HSE06 on r2SCAN geometries run on amorphous gallium zinc oxide with an atomic Ga:Zn ratio of 1:5, Zn atom (bonded to 4 O; 3.99 Å from the defect) at an O vacancy holding one H (charge -1; as H on metal; the missing O was bonded to 1 Ga and 3 Zn; nearest metals Zn at 1.6 Å, Zn at 2.2 Å, Zn at 2.2 Å, Ga at 2.3 Å and Zn at 3.3 Å) (remark: such values missed their lab check; a learned potential made the glass; it may ionize in a larger cell; metals trap two of the electrons, and in HSE06 such forms are almost never as stable as charge +1) finished: ⁶⁷Zn quadrupolar coupling constant C_Q = -23.2 MHz